Simulation summary

At the r2SCAN level, a Si dangling bond (backed by two C and one N) with added OH near the interface of nitrided SiO2 on 4H-SiC(11-20) (0.7 Å into the 4H-SiC from interface 2) (remark: one site in one model; the site was built around H, so may be tight; a lower structure may be missing; its depth differs with its charge; not checked against measurements) shows a passivation reaction energy (negative if exothermic) exchanging atoms with O2 molecules and H2 molecules (Fermi level at mid-gap of 4H-SiC) of -5.05 eV and a reaction energy for defect + H$_{2}$O → passivated defect + 1/2 H$_{2}$ (negative if exothermic), Fermi level at midgap of 4H-SiC of -2.56 eV.